DFT results

At the PET-OMAD-S (machine-learned potential) level, C15 TaV2 in Fd-3m, cubic (+3.6% isotropic strain within the (001) plane) shows an E_strain of 23.98 meV per atom and a ⟨σ_∥⟩ (tension positive) of 7.110 GPa. According to MACE-MPA-0 (machine-learned potential), MgCdSn2O6 in R3, rhombohedral (+2% uniaxial strain parallel to [1-100]) has an E_strain of 2.836 meV per atom and a uniaxial stress (tension positive) of 3.622 GPa. At the SevenNet-l3i5 (machine-learned potential) level, Co5Pd3 in Pm, monoclinic (+1% isotropic strain within the (100) plane) shows an E_strain of -0.270 meV per atom and a ⟨σ_∥⟩ (tension positive) of 1.579 GPa. According to PBE+D3(BJ), CdI2-type hafnium diselenide (+0.5% isotropic strain within the (0001) plane) has an E_strain of 0.329 meV per atom and a ⟨σ_∥⟩ (tension positive) of 0.695 GPa. At the PBEsol level, In5GaAs6 in Cm, monoclinic (+4.5% shear, axes [001] and [010]) shows an E_strain of 5.067 meV per atom and a shear stress of 1.329 GPa. According to PBEsol, GeSi7 in P-43m (-0.75% biaxial strain in the (001) plane) has an E_strain of 1.180 meV per atom and a ⟨σ_∥⟩ (tension positive) of -1.259 GPa. According to SevenNet-0 (machine-learned potential), HfGeSi2O8 in I-4m2 (+2% biaxial strain in the (110) plane) has an E_strain of 7.818 meV per atom and a ⟨σ_∥⟩ (tension positive) of 5.944 GPa. According to MACE-MPA-0 (machine-learned potential), RuFe2Pd in P4/mmm, tetragonal (uniaxial [100] strain of -2.4%, laterally clamped) has an E_strain of 4.760 meV per atom and a uniaxial stress (tension positive) of -4.717 GPa. According to PET-OMat-S+D3(BJ) (machine-learned potential), demicheleite-(Br) (bismuth sulfobromide) (uniaxial [010] strain of +3.6%, laterally clamped) has an E_strain of 6.258 meV per atom and a uniaxial stress (tension positive) of 2.023 GPa. According to PET-OMat-S (machine-learned potential), Ru2Ni2CuAl5 in P2/m, monoclinic (+2.4% uniaxial strain parallel to [001]) has an E_strain of 3.904 meV per atom and a uniaxial stress (tension positive) of 4.017 GPa. According to GFN1-xTB (tight binding), zinc-blende SiGe in F-43m (+1.6% biaxial strain in the (110) plane, other dimensions held) has an E_strain of 6.337 meV per atom and a ⟨σ_∥⟩ (tension positive) of 2.619 GPa. According to LDA, Rb3TaO8 in I-42m, tetragonal (-1.2% uniaxial strain parallel to [100]) has an E_strain of 0.665 meV per atom and a uniaxial stress (tension positive) of -0.966 GPa. According to rigid-ion Morse (force field), orthorhombic perovskite barium titanate (-2.4% isotropic strain within the (001) plane) (remark: doubtful) has an E_strain of 16.89 meV per atom and a ⟨σ_∥⟩ (tension positive) of -9.133 GPa. According to PET-OMAD-S+D3(BJ) (machine-learned potential), In3Ga5Se6S2 in P3m1, trigonal ((0001) biaxial strain, ε_∥ = +2%, ε_⊥ = 0) has an E_strain of 6.511 meV per atom and a ⟨σ_∥⟩ (tension positive) of 2.085 GPa. At the LDA level, IrNiGeSi in Pmc21 (+3.6% uniaxial strain along [001]) (remark: doubtful) shows an E_strain of 9.685 meV per atom. At the PBEsol level, CuAu-I ordered Ga0.5In0.5As in P-4m2, tetragonal (+1% isotropic strain within the (001) plane) shows an E_strain of 1.348 meV per atom and a ⟨σ_∥⟩ (tension positive) of 0.865 GPa.